Calculated properties

With B3LYP-D4/C-PCM with no outer waters, we obtain for [WO(C6H6O7)(OH)2](aq) (distorted octahedral, singlet, ligand bound by 1 alcohol O and 2 carboxyl O, protonated at carboxyl O ×2; ligand, in any protonation state: citrate) a bond length from W to the ligand's alcohol O of 1.926 Å, a W–O(carboxy) bond length, shortest of 2.061 Å, a d_max(W–O_carboxyl) of 2.404 Å, a W–oxo bond length of 1.711 Å and a W–OH bond length of 1.890 Å.